{"compound": "CaIr3", "space_group": "P3m1", "method": "DFT-r2SCAN", "density [g/cm³]": 15.03, "energy above competing phases [meV/atom]": 45, "states at Fermi level [per eV per atom]": 0.80}
{"compound": "MgTi2CN2", "space_group": "P-3m1", "method": "DFT-r2SCAN", "density [g/cm³]": 4.47, "energy above competing phases [meV/atom]": 38, "cohesive energy [eV/atom]": 6.06, "states at Fermi level [per eV per atom]": 0.09}
{"compound": "AlPO4", "space_group": "P21/c", "method": "DFT-r2SCAN", "net moment [μB/atom]": 0.00}
{"compound": "Fe3Pt", "space_group": "Fm-3m", "method": "DFT-r2SCAN", "largest atomic moment [μB]": 3.15, "magnetisation [T]": 2.11, "size of the spin polarisation at Fermi level [%]": 54, "lead of parallel spins over the best other order [meV per magnetic atom]": 192.6, "expt.": "Fe3Pt (Cu3Au (L1_2) type, ordered, Pm-3m): saturation moment per atom = 2.2 μB (extrapolated to 0 K, magnetization); Fe3Pt (ordered fcc, Pm-3m): ordered moment = 2.7 μB (for Fe)"}
{"compound": "Ni5H4", "space_group": "R-3m", "method": "PBEsol+DMFT at 600 K with a fixed double counting, paramagnetic", "paramagnet's gap by DMFT [eV]": 0.0, "mass enhancement by DMFT": 1.60, "electronic heat capacity coefficient γ by DMFT, per formula unit [mJ/(mol K²)]": 14.3, "largest instantaneous local moment along one axis by DMFT [μB]": 1.02, "paramagnet's largest lasting local moment along one axis by DMFT [μB]": 0.20}
{"compound": "VCu2Zn", "space_group": "Pmmm", "method": "DFT-r2SCAN", "density [g/cm³]": 8.14, "energy above competing phases [meV/atom]": 18, "cohesive energy [eV/atom]": 3.53, "states at Fermi level [per eV per atom]": 0.51}
{"compound": "BeAl3B6O13(OH)3", "space_group": "R3m", "method": "DFT-HSE06", "calculated least direct gap [eV]": 8.37}
{"compound": "LaInO3", "space_group": "Pnma", "method": "DFT-r2SCAN", "calculated band gap [eV]": 2.70}
{"compound": "Be6SiP2S", "space_group": "P-4m2", "method": "r2SCAN+rVV10", "energy of formation [eV/atom]": -0.31}
{"compound": "Mn4GaGe", "space_group": "P-6m2", "system": "(11-24) surface", "method": "DFT-r2SCAN", "surface energy [J/m2]": 1.39}
{"compound": "Mo19O49", "space_group": "P1", "method": "r2SCAN+U", "volume [Å³/atom]": 17.7}
{"compound": "SrSn2Se5", "space_group": "Pccn", "method": "PET-MAD, harmonic, on a structure that the potential relaxed and DFT didn't", "lowest optical phonon at Γ (negative if imaginary) by a learned potential [cm⁻¹]": -11, "highest phonon at Γ without the LO shift by a learned potential [cm⁻¹]": 247, "lowest phonon among the waves that double the cell (negative if imaginary) by a learned potential [cm⁻¹]": -6, "most imaginary phonon (negative, or 0 if there is none) by a learned potential [cm⁻¹]": -11, "top of the phonon spectrum by a learned potential [cm⁻¹]": 247}
{"compound": "BaLaO2", "space_group": "P2_1/m", "method": "DFT-r2SCAN", "volume [Å³/atom]": 22.8}
{"compound": "HgInSb2", "space_group": "R-3m", "method": "r2SCAN+rVV10", "relative energy of the chalcopyrite form [meV per atom]": -10}
{"compound": "ThFeC", "space_group": "P4_2/mmc", "method": "DFT-PBEsol", "net moment [μB/atom]": 0.00}
{"compound": "YPdPt4Al2", "space_group": "I4/mmm", "method": "DFT-r2SCAN", "density [g/cm³]": 13.55, "energy above competing phases [meV/atom]": -31, "cohesive energy [eV/atom]": 5.90, "states at Fermi level [per eV per atom]": 0.20}
{"compound": "Ni2GaAlS5", "space_group": "P4/nmm", "method": "r2SCAN+rVV10", "density [g/cm³]": 3.71, "energy above competing phases [meV/atom]": 148, "cohesive energy [eV/atom]": 4.21}
{"compound": "NaNb6Se8", "space_group": "P-3", "method": "PBEsol+DMFT at 600 K with a fixed double counting", "magnetic ions' share of the states at the poorer edge of the gap by DMFT, taken as 0 if there is no gap or a wide band sets it [%]": 0.00}
{"compound": "Li2VMo3N6", "space_group": "P6_3/mcm", "method": "DFT-r2SCAN", "largest atomic moment [μB]": 0.90, "magnetisation [T]": 0.11, "size of the spin polarisation at Fermi level [%]": 72, "lead of parallel spins over the best other order [meV per magnetic atom]": 11}
{"compound": "ScRh3Al", "space_group": "C2/m", "method": "DFT-r2SCAN", "energy of formation [eV/atom]": -0.93}
{"compound": "MgCoGeH", "space_group": "P4/nmm", "system": "spin polarization neglected", "method": "DFT-r2SCAN", "volume [Å³/atom]": 12.5}
{"compound": "(100)-oriented LiCr4Se5 surface", "space_group": "I4/m", "method": "r2SCAN+rVV10", "surface energy [J/m2]": 0.70}
{"compound": "Ni2InGaO5", "space_group": "P21/m", "method": "r2SCAN+U", "largest atomic moment [μB]": 1.67, "magnetisation [T]": 0.00, "lead of parallel spins over the best other order [meV per magnetic atom]": -90}
{"compound": "Tl2MgO4", "space_group": "Fd-3m", "method": "DFT-r2SCAN", "bulk modulus [GPa]": 126}